SevenNet-0 (machine-learned potential) gives Mg4SnSeS2Te2 [Pm] an alloy formation enthalpy from the R3m parent compounds Mg4SnS3Te2 and Mg4SnSe3Te2 of -0.760 meV per atom. WC predicts that Mg4SnSe2STe2 [Pm] (remark: doubtful: it includes the strain energy of another functional's geometry) has an alloy formation enthalpy from the R3m parent compounds Mg4SnS3Te2 and Mg4SnSe3Te2 of 4.171 meV per atom.